Calculated properties

We ran MGGAC on La2Te3 (space group Fddd) and found that its me* is 0.46 m₀.
When Zr4Ni5Ag3Sn4 (space group P-43m) is calculated with r2SCAN+rVV10, the atomic volume is 16.7 Å³ per atom.
We ran EAM (force field) on Fe7Co2 (space group P-3m1) (+1.5% biaxial strain in the (0001) plane) and found that its atomic volume is 11.8 Å³ per atom.
We ran DFT-PBEsol on NiCu (space group P3m1) and found that its a-axis lattice constant is 2.476 angstrom, its lattice parameter c is 8.158 angstrom, its crystallographic density Dx is 9.374 g cm⁻³, its mean nearest-neighbour (NN) spacing is 2.458 angstrom, its shortest Ni–neighbor distance in the first coordination shell is 2.440 angstrom and its d_max from Ni to its first coordination shell is 2.496 angstrom.
We ran LAK on Al5GaPN2Sb3 (space group Cm) and found that its average DOS within approximately ±0.4 eV of the Fermi level is 0.081 states/eV per atom.
When CdGe4Se5 (space group I4/mmm) is calculated with DFT-PBEsol (remark: without LO-TO splitting), the highest phonon wavenumber at q = 0 (without LO–TO splitting) is 169 1/cm.
When HfSn3S7Se (space group R3m) is calculated with DFT (r2SCAN) (remark: doubtful), the harmonic average of the effective mass of holes over crystal directions is 1.171 m₀.
When ScSnF5 (space group Immm) is calculated with DFT (r2SCAN), the calculated Eg (direct) is 4.173 eV.